SrAgGa2 (space group Cmcm) was studied in DFT (r2SCAN), where its DOS at the Fermi level equals 0.34 per eV per atom.
Y10Ga3Bi3 (space group P-62m) was studied in DFT (r2SCAN), where its DOS at the Fermi level equals 0.47 per eV per atom.
Within DFT (r2SCAN), MgAg6Au (space group P4/mmm) is found to have a DOS at the Fermi level of 0.25 per eV per atom.
Within DFT (r2SCAN), HfRhAuZn (space group I-4m2) is found to have a DOS at the Fermi level of 0.12 per eV per atom.
Within DFT (r2SCAN), ScCo2B4 (space group Immm) is found to have a DOS at the Fermi level of 0.35 per eV per atom.
Cu3BrCl3 (space group P63/m) was studied in r²SCAN+U+rVV10, where its DOS at the Fermi level equals 0.73 per eV per atom.
Sc4V2Zn3C3 (space group C2/c) was studied in DFT (r2SCAN), where its DOS at the Fermi level equals 0.48 per eV per atom.
Within DFT (r2SCAN), Y3Pt2CuIn3 (space group P-62m) is found to have a DOS at the Fermi level of 0.57 per eV per atom.